[QSGW] Zr2ON2 [C2/m]: least direct gap by QSGW = 3.71 eV
[r²SCAN+rVV10] YGaI [P-3m1]: density = 5.53 g/cm³, energy above competing phases = -72 meV/atom, cohesive energy = 4.17 eV/atom, states at Fermi level = 0.21 per eV per atom